DFT results

Ga1 La3 N1 in Imma was studied in r2SCAN+rVV10, where its per-atom electron population of the occupied La(5d) states equals 1.9, its occupied La 5d band centre relative to EF equals -1.73 eV, its per-atom electron population of the occupied La(4f) states equals 0.2, its occupied La 4f band centre relative to EF equals -1.95 eV, its per-atom electron population of the occupied Ga(4s) states equals 1.3 and its occupied Ga 4s band centre relative to EF equals -5.59 eV.
Ga1 Y2 Zn2 in C2/m was studied in r2SCAN, where its per-atom electron population of the occupied Y(4d) states equals 2.3, its occupied Y 4d band centre relative to EF equals -1.72 eV, its per-atom electron population of the occupied Zn(3d) states equals 9.9, its occupied Zn 3d band centre relative to EF equals -7.27 eV, its per-atom electron population of the occupied Ga(4s) states equals 1.3 and its occupied Ga 4s band centre relative to EF equals -6.54 eV.
Ca2MgBi2 in Cmc21 was studied in r2SCAN+rVV10, where its per-atom electron population of the occupied Bi(6s) states equals 1.8, its centre of gravity of the occupied Bi 6s states with respect to the top of the valence band equals -10.66 eV, its per-atom electron population of the occupied Bi(6p) states equals 4.9 and its centre of gravity of the occupied Bi 6p states with respect to the top of the valence band equals -2.06 eV.
Within r2SCAN, Ba2 Pt4 Sn3 Sr1 in P-4m2 is found to have a per-atom electron population of the occupied Ba(5p) states of 6.0, an occupied Ba 5p band centre relative to EF of -13.70 eV, a per-atom electron population of the occupied Pt(5d) states of 9.3, an occupied Pt 5d band centre relative to EF of -3.03 eV, a per-atom electron population of the occupied Sn(5s) states of 1.6 and an occupied Sn 5s band centre relative to EF of -7.55 eV.
Fe8 Hf3 V1 in R3m was studied in r2SCAN, where its per-atom electron population of the occupied Hf(5d) states equals 3.2, its occupied Hf 5d band centre relative to EF equals -2.53 eV, its per-atom electron population of the occupied V(3d) states equals 3.8, its occupied V 3d band centre relative to EF equals -2.11 eV, its per-atom electron population of the occupied Fe(3d) states equals 6.7 and its occupied Fe 3d band centre relative to EF equals -2.62 eV.
InSbS3 in Pnma was studied in r2SCAN+rVV10, where its per-atom electron population of the occupied In(5s) states equals 0.9, its centre of gravity of the occupied In 5s states with respect to the top of the valence band equals -5.86 eV, its per-atom electron population of the occupied In(5p) states equals 1.6, its per-atom electron population of the occupied Sb(5s) states equals 1.9, its centre of gravity of the occupied Sb 5s states with respect to the top of the valence band equals -7.92 eV and its per-atom electron population of the occupied Sb(5p) states equals 2.4.
Ca2 Ga3 Mn1 in Cmcm was studied in r2SCAN, where its per-atom electron population of the occupied Mn(3d) states equals 5.5, its occupied Mn 3d band centre relative to EF equals -3.34 eV, its per-atom electron population of the occupied Ga(4s) states equals 1.3, its occupied Ga 4s band centre relative to EF equals -6.31 eV, its per-atom electron population of the occupied Ga(4p) states equals 2.7 and its occupied Ga 4p band centre relative to EF equals -2.60 eV.
Within r2SCAN, LaAu2Ge2 in I4/mmm is found to have a per-atom electron population of the occupied La(5d) states of 2.1, an occupied La 5d band centre relative to EF of -2.77 eV, a per-atom electron population of the occupied La(4f) states of 0.2, an occupied La 4f band centre relative to EF of -1.94 eV, a per-atom electron population of the occupied Au(5d) states of 9.6 and an occupied Au 5d band centre relative to EF of -5.19 eV.
Within r2SCAN, C1 Ca1 Cs1 F1 O3 in P-62m is found to have a per-atom electron population of the occupied Cs(5p) states of 5.9, a centre of gravity of the occupied Cs 5p states with respect to the top of the valence band of -6.36 eV, a per-atom electron population of the occupied C(2p) states of 1.4, a centre of gravity of the occupied C 2p states with respect to the top of the valence band of -5.86 eV, a per-atom electron population of the occupied O(2p) states of 4.9 and a centre of gravity of the occupied O 2p states with respect to the top of the valence band of -3.06 eV.
Within r2SCAN+rVV10, K2NpPuS4 in P2/m is found to have a per-atom electron population of the occupied Pu(5f) states of 5.3, a centre of gravity of the occupied Pu 5f states with respect to the top of the valence band of -1.07 eV, a per-atom electron population of the occupied S(3p) states of 4.7 and a centre of gravity of the occupied S 3p states with respect to the top of the valence band of -3.31 eV.
Within r2SCAN+rVV10, Y2ScTe3 in Immm is found to have a per-atom electron population of the occupied Y(4d) states of 2.3, a per-atom electron population of the occupied Sc(3d) states of 2.0, an occupied Sc 3d band centre relative to EF of -2.68 eV, a per-atom electron population of the occupied Te(5s) states of 1.6, an occupied Te 5s band centre relative to EF of -12.98 eV and a per-atom electron population of the occupied Te(5p) states of 4.6.
Within r2SCAN+rVV10, Ac3 N1 O1 Se2 in C2/m is found to have a per-atom electron population of the occupied Ac(6d) states of 1.5, a centre of gravity of the occupied Ac 6d states with respect to the top of the valence band of -2.28 eV, a per-atom electron population of the occupied Ac(5f) states of 0.4, a centre of gravity of the occupied Ac 5f states with respect to the top of the valence band of -1.93 eV, a per-atom electron population of the occupied O(2p) states of 4.7 and a centre of gravity of the occupied O 2p states with respect to the top of the valence band of -2.55 eV.
Ni1 Pt2 Zr1 in P4/mmm was studied in r2SCAN, where its per-atom electron population of the occupied Zr(4d) states equals 3.0, its occupied Zr 4d band centre relative to EF equals -4.34 eV, its per-atom electron population of the occupied Ni(3d) states equals 8.9, its occupied Ni 3d band centre relative to EF equals -2.28 eV, its per-atom electron population of the occupied Pt(5d) states equals 8.9 and its occupied Pt 5d band centre relative to EF equals -4.61 eV.
Cu3 Mn1 Se4 in P-43m was studied in r2SCAN, where its per-atom electron population of the occupied Cu(3d) states equals 9.6, its occupied Cu 3d band centre relative to EF equals -2.61 eV, its per-atom electron population of the occupied Mn(3d) states equals 5.6, its occupied Mn 3d band centre relative to EF equals -2.90 eV, its per-atom electron population of the occupied Se(4p) states equals 4.7 and its occupied Se 4p band centre relative to EF equals -3.40 eV.
In2 Mo1 O8 Te1 in Cmmm was studied in r2SCAN, where its per-atom electron population of the occupied In(5s) states equals 0.5, its occupied In 5s band centre relative to EF equals -7.37 eV, its per-atom electron population of the occupied In(5p) states equals 0.7, its occupied In 5p band centre relative to EF equals -5.74 eV, its per-atom electron population of the occupied Mo(4d) states equals 3.6 and its occupied Mo 4d band centre relative to EF equals -4.84 eV.
Nb2 Ta2 Tc1 in I4/mmm was studied in r2SCAN, where its per-atom electron population of the occupied Ta(5d) states equals 3.9, its occupied Ta 5d band centre relative to EF equals -2.19 eV, its per-atom electron population of the occupied Nb(4d) states equals 4.3, its occupied Nb 4d band centre relative to EF equals -1.71 eV, its per-atom electron population of the occupied Tc(4d) states equals 6.2 and its occupied Tc 4d band centre relative to EF equals -2.45 eV.
Within r2SCAN+rVV10, K2AsBr5 in I4mm is found to have a per-atom electron population of the occupied K(3p) states of 6.0, a centre of gravity of the occupied K 3p states with respect to the top of the valence band of -12.64 eV, a per-atom electron population of the occupied As(4s) states of 1.9, a centre of gravity of the occupied As 4s states with respect to the top of the valence band of -9.59 eV, a per-atom electron population of the occupied As(4p) states of 2.5 and a per-atom electron population of the occupied Br(4p) states of 5.4.
Ca2 Ga1 Sn1 in Amm2 was studied in r2SCAN, where its per-atom electron population of the occupied Sn(5p) states equals 3.7 and its occupied Sn 5p band centre relative to EF equals -1.83 eV.
CmH2Br in R-3m was studied in r2SCAN+rVV10, where its Cm 6d PDOS per atom integrated over occupied states equals 2.0, its Cm 5f PDOS per atom integrated over occupied states equals 7.1, its occupied Cm 5f band center relative to the VBM equals -2.74 eV, its per-atom electron population of the occupied H(1s) states equals 1.1, its centre of gravity of the occupied H 1s states with respect to the top of the valence band equals -3.47 eV and its per-atom electron population of the occupied Br(4p) states equals 5.2.
Ca2 P1 Pt1 in Amm2 was studied in r2SCAN, where its per-atom electron population of the occupied Pt(5d) states equals 9.3, its occupied Pt 5d band centre relative to EF equals -3.60 eV, its per-atom electron population of the occupied P(3p) states equals 4.5 and its occupied P 3p band centre relative to EF equals -3.51 eV.
Ac1 Rb3 Sc2 Te6 in C2/m was studied in r2SCAN+rVV10, where its per-atom electron population of the occupied Rb(4p) states equals 6.0, its centre of gravity of the occupied Rb 4p states with respect to the top of the valence band equals -11.25 eV, its per-atom electron population of the occupied Sc(3d) states equals 1.6, its centre of gravity of the occupied Sc 3d states with respect to the top of the valence band equals -1.70 eV, its per-atom electron population of the occupied Ac(6d) states equals 1.9 and its per-atom electron population of the occupied Ac(5f) states equals 0.5.
Within r2SCAN+rVV10, Ba2Pd3Bi5 in Ibam is found to have a per-atom electron population of the occupied Ba(5p) states of 6.0, an occupied Ba 5p band centre relative to EF of -14.09 eV, a per-atom electron population of the occupied Pd(4d) states of 9.4, an occupied Pd 4d band centre relative to EF of -3.02 eV, a per-atom electron population of the occupied Bi(6s) states of 1.8 and an occupied Bi 6s band centre relative to EF of -11.16 eV.
VAl12 in Im-3 was studied in r2SCAN, where its per-atom electron population of the occupied V(3d) states equals 4.2, its occupied V 3d band centre relative to EF equals -1.60 eV, its per-atom electron population of the occupied Al(3p) states equals 2.1 and its occupied Al 3p band centre relative to EF equals -3.95 eV.
Al1 Hf3 Ti2 in Cmmm was studied in r2SCAN, where its per-atom electron population of the occupied Hf(5d) states equals 3.1, its occupied Hf 5d band centre relative to EF equals -1.54 eV, its per-atom electron population of the occupied Ti(3d) states equals 2.8, its occupied Ti 3d band centre relative to EF equals -1.13 eV, its per-atom electron population of the occupied Al(3p) states equals 2.5 and its occupied Al 3p band centre relative to EF equals -2.39 eV.
Within r2SCAN, Al9 Sr3 Zn2 in Immm is found to have a per-atom electron population of the occupied Zn(3d) states of 9.9, an occupied Zn 3d band centre relative to EF of -7.69 eV, a per-atom electron population of the occupied Al(3p) states of 2.5 and an occupied Al 3p band centre relative to EF of -2.82 eV.
B1 Co1 La1 N1 in P4/nmm was studied in r2SCAN, where its per-atom electron population of the occupied B(2p) states equals 2.2, its occupied B 2p band centre relative to EF equals -3.86 eV, its per-atom electron population of the occupied N(2p) states equals 3.9 and its occupied N 2p band centre relative to EF equals -3.55 eV.
CuInSn in F-43m was studied in r2SCAN, where its per-atom electron population of the occupied Sn(5s) states equals 1.4, its occupied Sn 5s band centre relative to EF equals -7.30 eV, its per-atom electron population of the occupied Sn(5p) states equals 2.7 and its occupied Sn 5p band centre relative to EF equals -3.37 eV.
Within r2SCAN+rVV10, Ba2 Zn1 in I4/mmm is found to have a per-atom electron population of the occupied Ba(5p) states of 6.0, an occupied Ba 5p band centre relative to EF of -14.31 eV, a per-atom electron population of the occupied Zn(3d) states of 10 and an occupied Zn 3d band centre relative to EF of -7.14 eV.
Within r2SCAN+rVV10, CeAg3Cl8 in R-3m is found to have a per-atom electron population of the occupied Ag(4d) states of 9.8, an occupied Ag 4d band centre relative to EF of -2.48 eV, a per-atom electron population of the occupied Ce(5d) states of 1.9, a per-atom electron population of the occupied Ce(4f) states of 1.0, an occupied Ce 4f band centre relative to EF of -1.82 eV and a per-atom electron population of the occupied Cl(3p) states of 5.4.
Within r2SCAN, In1 Pd6 Te2 in P-62m is found to have a per-atom electron population of the occupied Te(5s) states of 1.7, an occupied Te 5s band centre relative to EF of -12.50 eV, a per-atom electron population of the occupied Te(5p) states of 4.0 and an occupied Te 5p band centre relative to EF of -4.84 eV.
Within r2SCAN+rVV10, La1 S1 Se2 in Cmcm is found to have a per-atom electron population of the occupied La(5d) states of 1.9, a per-atom electron population of the occupied La(4f) states of 0.2, an occupied La 4f band centre relative to EF of -1.94 eV, a per-atom electron population of the occupied Se(4p) states of 4.1, an occupied Se 4p band centre relative to EF of -2.90 eV and a per-atom electron population of the occupied S(3p) states of 4.7.
Within r2SCAN, Au1 Ba1 Si1 in P213 is found to have a per-atom electron population of the occupied Ba(5p) states of 6.0, an occupied Ba 5p band centre relative to EF of -13.83 eV, a per-atom electron population of the occupied Au(5d) states of 9.6, an occupied Au 5d band centre relative to EF of -5.31 eV, a per-atom electron population of the occupied Si(3p) states of 3.6 and an occupied Si 3p band centre relative to EF of -2.58 eV.